First-principles data

According to r²SCAN, Al at a Si site of the coincidence interface joining the (110) face of tetragonal MoSi2 to the (0001) face of β-Si3N4 (area per solute 0.53 nm², supercell with 3:1 surface cells, rotation angle 29.9°, in-plane strains in Si3N4 of 3.1% and 2.8%) (remark: not checked against measurements; an idealized interface, with no sites tried inside the Si3N4; the fracture surfaces are metastable) has an E_FS^seg, bulk MoSi2 substitutional site to MoSi2 fracture surface (negative if bound) of -0.21 eV.